First-principles data

According to vdW-DF, intermetallic Sr2Sn2Bi(110) (Cmmm, orthorhombic) (8.7 Å film) has a density of states within about 0.2 eV of the Fermi level of 0.582 states/eV per atom.

According to optB86b-vdW, a (100)-oriented surface of palladium silicide (Pd4Si) (P4/nbm, tetragonal) (11.0 Å film) has a work function of 4.6 eV.

At the SG4 level, intermetallic MgCd2Y4Ag (I4mm, tetragonal) shows a calculated band gap of 0.0 eV.

At the MACE-MPA-0 (machine-learned potential) level, a neutral tantalum vacancy defect in scandium hafnium tantalum oxide (ScHfTaO6) (P42nm, tetragonal) (36-atom cell, from the pure elements) (remark: doubtful) shows a formation energy of 17.7 eV.